Calculated properties

r2SCAN+SOC run on Si2Te, neutral silicon vacancy defect (next to 4 Si) in a sheet, 24-atom cell (remark: doubtful) finished: vacuum work function = 4.60 eV
HSE06 run on rhombohedral IrRh4 (10-11) (space group R-3m), 9.3 Å film finished: vacuum work function = 4.90 eV
rMS-RPBEl run on TiPt (space group Pnma), (010) surface, 8.9 Å film finished: vacuum work function = 4.58 eV
r2SCAN run on LaY5As6 (space group C2/m), (010) surface, 18.5 Å film finished: vacuum work function = 3.93 eV
r2SCAN run on rhombohedral NiAgCu4Al2 (11-20) (space group R3m), 10.3 Å film finished: vacuum work function = 4.76 eV
HISS run on monoclinic Pt5Sn (100) (space group C2/m), 16.7 Å film finished: vacuum work function = 5.04 eV
PBEsol run on Sr8Ag (space group I4/mmm), (100) surface, 13.7 Å film finished: vacuum work function = 2.60 eV
r2SCAN run on VCr4Al, (101)-oriented film, about 8 Å thick, with W for the outermost Cr (remark: doubtful: the cells may be in different spin or electronic states, so their differences needn't come from the stated change) finished: vacuum work function = 3.96 eV
r2SCAN+rVV10 run on B2 ScCo (110), 6.5 Å film finished: vacuum work function = 4.06 eV
rVV10 run on half-Heusler ZrNiGe (110) (space group F-43m), 10.3 Å film finished: vacuum work function = 4.14 eV
r2SCAN+SOC run on CuTiGe (space group P63mc), (11-20) surface, 6.1 Å film finished: vacuum work function = 4.52 eV
r2SCAN run on tetragonal ScPd4As2 (001) (space group P4_2/mnm), 4.0 Å film finished: vacuum work function = 4.78 eV